Computed values

## reaction AlH3(N(CH3)3)* → AlH2(N(CH3)3)* + H* on Al-terminated γ-TiAl(110) precovered with 3.7 N(CH3)2 per nm², 1.37 nm² cell
rev-vdW-DF2 results
remark: the layer rearranges into a higher form than its reference, and a lower one may exist
r(Al···H) of the scissile bond in the transition structure: 2.34 angstrom
modulus of the imaginary harmonic frequency of the transition structure on a rigid slab: 414 cm-1
Bader charge on the adsorbate in the transition state (net): -1.48 e
ZPE correction to the forward barrier: -0.02 eV